1. triclinic RbSeS2 (space group P1): r2SCAN with spin–orbit coupling valence-band spin-splitting energy 48 meV, CB spin splitting 4 meV, k-linear conduction-band spin-splitting coefficient 0.20 eV Å